Computed values

- PtIn in Pm-3m: hybrid DFT (HSE06) B$_0$ 160 GPa
- tetragonal LaIrRhAs$_2$ in P4/nmm: DFT-PBEsol B$_0$ 159 GPa
- tetragonal SrIr$_4$In$_6$ in I$\bar{4}$2m: PET-OMat-S (machine-learned potential) B$_0$ 96 GPa
- Tl3In2I5 in C2/m: PET-OMat-S (machine-learned potential) B$_0$ 14 GPa
- monoclinic Ag$_3$HfF$_7$ in Cm: SevenNet-l3i5 (machine-learned potential) B$_0$ 25 GPa
- monoclinic Ba$_3$Hf$_2$ZrP$_6$ in C2/m: PET-OMat-S (machine-learned potential) B$_0$ 73 GPa
- orthorhombic Ca$_2$Pt$_2$Ge in Fdd2: DFT-PBEsol B$_0$ 79 GPa
- cubic KRbReBr$_6$ in F$\bar{4}$3m: DFT (r2SCAN) (remark: not the ground state) B$_0$ 15 GPa
- rhombohedral KNaCa$_2$Br$_6$ in R3: DFT-PBEsol B$_0$ 22 GPa
- monoclinic Sn$_2$Ge$_3$STe$_4$ in Cm: PET-MAD-S 1.6 (machine-learned potential) B$_0$ 24 GPa
- monoclinic SrCo$_3$Rh$_2$P$_2$ in Cm: PET-OMat-S (machine-learned potential) B$_0$ 128 GPa
- tetragonal Pt$_8$Al in I4/mmm: MEAM (force field) B$_0$ 283 GPa
- MgY2Zn4 in C2/m: DFT-PBEsol B$_0$ 70 GPa
- orthorhombic MgY$_3$Ir$_2$RhZn$_2$ in Amm2: PET-MAD-S 1.6 (machine-learned potential) B$_0$ 100 GPa
- rhombohedral Ni$_2$CuGe$_4$ in R$\bar{3}$m: SevenNet-0 (machine-learned potential) B$_0$ 102 GPa
- Mn2NiAl3 in P4/mmm: SevenNet-0 (machine-learned potential) B$_0$ 143 GPa
- Y2S2Se in Immm: SevenNet-l3i5 (machine-learned potential) B$_0$ 49 GPa
- hexagonal Sc$_3$Sn$_4$Si in P$\bar{6}$: PET-OMAD-S (machine-learned potential) B$_0$ 65 GPa
- orthorhombic Zn$_3$TeS$_2$ in Cmc2$_1$: Stillinger-Weber (force field) B$_0$ 86 GPa
- monoclinic ordered PbS$_{0.6}$Se$_{0.4}$ in C2/m: PET-OMat-S (machine-learned potential) B$_0$ 49 GPa
- rhombohedral TlAsTe$_2$ in R3m: DFT-PBEsol B$_0$ 39 GPa
- rhombohedral FeRu$_2$B$_3$ in R32: PET-OMat-S (machine-learned potential) B$_0$ 291 GPa
- orthorhombic YSc$_3$BiTe$_3$ in Amm2: DFT (r2SCAN) B$_0$ 64 GPa
- orthorhombic La$_6$PtZn$_5$ in Cmmm: DFT-PBEsol B$_0$ 59 GPa
- CaPdO3 in P6322: SevenNet-0 (machine-learned potential) B$_0$ 92 GPa
- MnAu2Sn6 in Immm: DFT-PBEsol B$_0$ 69 GPa
- tetragonal W$_6$Nb$_5$MoPt$_4$ in I$\bar{4}$2m: PET-OMAD-S (machine-learned potential) (remark: doubtful: it relaxed to a cell whose proportions differ from the given one's by over 8%) B$_0$ 252 GPa
- Mg4Rh5Ge in P4/mmm: DFT-PBEsol B$_0$ 141 GPa
- orthorhombic TiSi$_2$C$_3$ in Imm2: DFT-PBEsol B$_0$ 200 GPa
- monoclinic Mg$_2$CdHgSe$_4$ in Cm: N12 B$_0$ 47 GPa
- hexagonal CaMgAl in P$\bar{6}$2m: MACE-MPA-0 (machine-learned potential) (remark: doubtful: it relaxed to a cell whose proportions differ from the given one's by over 8%) B$_0$ 35 GPa
- trigonal Y$_3$As$_2$Bi in P$\bar{3}$m1: SevenNet-0 (machine-learned potential) B$_0$ 63 GPa